the gas-phase dissociative ionization e⁻ + Sc(NEtMe)2(OH) → Sc(NEtMe)2⁺ (rearranged) + OH + 2 e⁻ was studied in B2GP-PLYP-D3(BJ)//ωB97X-D3(BJ) (remark: not checked against measurements), where its thermochemical threshold at 0 K equals 10.36 eV.